ordered Hf0.4Zr0.6N [R-3m] (ε_biax = +3% in the (0001) plane) was studied in PBEsol, where its theoretical bandgap energy equals 0.00 eV.